First-principles data

An O atom (bonded to 3 Ga; 3.55 Å from the defect) at interstitial H (charge -1; as a hydroxyl; nearest metals Ga at 2.4 Å, Ga at 2.6 Å, Ga at 2.7 Å, Ga at 2.7 Å and Ga at 2.8 Å) in amorphous In-Ga oxide (In:Ga = 1:5) was studied in r²SCAN (remark: not checked against measurements; a learned potential made the glass; metals trap two of the electrons, and in HSE06 such forms are almost never as stable as charge +1; without the cell's charged background, about 0.2 eV higher per unit of positive charge; with the core hole its sign may differ), where its initial-state contribution to the O 1s binding energy shift from the average over O atoms in the defect-free film equals 0.33 eV and its O 1s binding energy shift in the initial-state approximation, relative to the same atom without the defect equals 0.03 eV.
Within G0W0@ωB97X-D3(BJ)//ωB97X-D3(BJ), gaseous B(SiH3) (name: (silyl)boron) (remark: a structure keeps a stray imaginary mode) is found to have a negative of the energy of occupied level 1 relative to vacuum, counted from the highest, degenerate levels grouped of 8.6 eV, a negative of the energy of occupied level 2 relative to vacuum, counted from the highest, degenerate levels grouped of 13.1 eV, a negative of the energy of occupied level 3 relative to vacuum, counted from the highest, degenerate levels grouped of 14.4 eV and a negative of the energy of occupied level 4 relative to vacuum, counted from the highest, degenerate levels grouped of 18.7 eV.
C on Si's site next to a vacancy of Si in 4H-SiC (space group P63mc) (in its lowest form at each charge) was studied in HSE06 (remark: the spin is unsure; not checked against measurements), where its minimum principal component of the elastic dipole tensor, charge state -2, Fermi level at the valence band maximum (positive for expansion) equals -14.3 eV, its elastic dipole tensor, middle principal component, q = -2, E_F at VBM, positive if the defect expands the lattice equals -13.6 eV and its highest principal component of the elastic dipole tensor, P_max (charge state -2, Fermi level at the valence band maximum, positive for expansion of the host) equals 1.0 eV.
aqueous-phase oxidation of the Si-Si bond of SiF3-Si(SiH3)2GeH3 (SiGe cluster model) by HO2⁻ (multistep oxidation in 1 M etchant with 3 extra explicit solvent waters) was studied in ωB97M-V/SMD//B3LYP-D4 (remark: this method missed its lab check; no saddle was found, so a constrained structure stands in for it), where its electronic energy of TS1 (Si–O bond formation) relative to the isolated reactants equals -37.2 kJ mol⁻¹.
the protolytic elimination of C2H6 from Ga(C2H5)2(NH2) + NH3 to form Ga(C2H5)(NH2)2 in the gas phase was studied in ωB97X-D3(BJ), where its new Ga–N bond length in the first product equals 1.82 angstrom, its Mayer bond order of the new Ga-N bond in the first product equals 1.16, its Hirshfeld partial charge on the Ga atom of the first product equals 0.52 e, its length of the newly formed H–C bond in the second product equals 1.10 angstrom and its MBO of the newly formed H–C bond in product 2 equals 0.98.
the reaction Ru(Me-amd)2(CO)2* → Ru(CH3NC(CH3)NCH2)(Me-amd)(CO)2* + H* on Al-terminated RuAl(100) precovered with 13.6 H per nm² (1.61 nm² cell, Me-amd: N,N'-dimethylacetamidinate) was studied in rev-vdW-DF2, where its breaking C-H bond distance at the TS equals 1.81 angstrom, its ν‡ (magnitude of the imaginary frequency, fixed slab) equals 411 cm-1, its Bader charge on the adsorbate in the transition state (net) equals -3.74 e and its zero-point energy contribution to the forward activation barrier equals -0.17 eV.
Within rev-vdW-DF2, the band of the Si-O stretch of OH bonded to Si (mixed with the motion of the slab's own bonds; 3 modes per cell) at the reacting site after the step Ga-O-H* + HfCl4 → Ga-O-HfCl3* + HCl (earlier: GaMe3 binds at O-H and loses Me as CH4, then H2O replaces the grafted group's Me with OH, releasing CH4 (twice)) on Q³ α-cristobalite SiO2(101) surface (4.9 SiOH nm⁻²) (1.6 nm² per periodic cell) (remark: such values missed their lab check in r2SCAN+rVV10; the product may have lower forms) is found to have a harmonic vibrational frequency (intensity-weighted average) of 935 cm-1.
Within r²SCAN, an O atom (bonded to 2 Ga and 1 Zn; 3.43 Å from the defect) at an O vacancy with one H 2.7 Å away (charge -1; as H on metal; the missing O was bonded to 1 In and 2 Zn; the metals nearest to the vacant site are Zn at 1.2 Å, Zn at 1.8 Å, In at 2.3 Å, Ga at 2.9 Å and Ga at 2.9 Å) in InGaZnO4 (amorphous) (remark: such values missed their lab check; a learned potential made the glass; metals trap two of the electrons, and in HSE06 such forms are almost never as stable as charge +1) is found to have a C_Q(¹⁷O) of 5.71 MHz and a quadrupolar asymmetry parameter η_Q of 0.48.
Within r²SCAN, Ag on the W site at the (112)[1-10] symmetric tilt grain boundary in C11b WSi2 (most stable solute configuration, Γ = 1/0.82 atoms/nm²) is found to have a smallest Ag-Si spacing around the Ag solute of 2.59 angstrom, a smallest Ag-W spacing around the Ag solute of 3.40 angstrom and a Voronoi volume of the Ag solute of 17.0 Å³.
gaseous MoCl4(PMe3)2 (name: tetrachlorobis(trimethylphosphine)molybdenum) was studied in binary-encounter-Bethe (BEB) theory on G0W0 levels//ωB97X-D3(BJ) (remark: not checked against measurements), where its total electron impact ionisation cross-section at 10 eV equals 0.638 Å², its total electron impact ionisation cross-section at 12 eV equals 2.97 Å², its total electron impact ionisation cross-section at 15 eV equals 9.30 Å², its total electron impact ionisation cross-section at 20 eV equals 21.0 Å², its total electron impact ionisation cross-section at 30 eV equals 36.3 Å² and its total electron impact ionisation cross-section at 50 eV equals 47.3 Å².
Within r²SCAN, P substituting for Si at the coincidence interface of tetragonal MoSi2(110) with Ta-terminated WC-type TaN(0001) (optimal segregation site, A = 0.71 nm² per solute, coincidence lattice of 4:9 surface meshes, azimuthal rotation 0.1°, TaN strained by 2.8% and 2.5%) (remark: an idealized interface, with no sites tried inside the TaN) is found to have a smallest P-Mo spacing around the P solute of 2.42 angstrom, a smallest P-Ta spacing around the P solute of 2.47 angstrom, a smallest P-Si spacing around the P solute of 2.49 angstrom, a Q_Bader(P solute) of -1.00 e and a Voronoi volume of the P solute of 13.2 Å³.
monoclinic Hf0.5Zr0.5O2, space group P21/c, with Sn substituted on 6.25% of the cation sublattice (coherent with the (111) plane of the polar phase at -2% biaxial strain, in its own most stable orientation, one SQS supercell (Hf15Zr15Sn2O64)) was studied in r2SCAN+rVV10 (remark: the monoclinic phase is strongly distorted), where its volume per cation site equals 34.48 Å³ and its average in-plane stress (positive = tensile, negative = compressive) equals -3.6 GPa.